Compound	System	Method	Remark	Shortest bond from adsorbate F to surface Ru [Å]
F adatom on Ru(0001) with 1 ML of fcc-site H	coverage 0.99 per nm²	rev-vdW-DF2	at best metastable, as a reacted form is lower in r2SCAN+rVV10	2.01